1. rhombohedral Ba2GeAl (R3m): PET-OMAD-S (machine-learned potential) ΔH_f -0.40 eV atom⁻¹